Formula	Space group	Functional	Result
thallium scandium sulfide TlScS2	P63/mmc	hybrid DFT (HSE06)	calculated minimum direct energy gap 2.69 eV
Ba3Si4P6	P21/m	hybrid DFT (HSE06)	calculated minimum direct energy gap 1.07 eV; calculated fundamental gap including spin–orbit effects 1.07 eV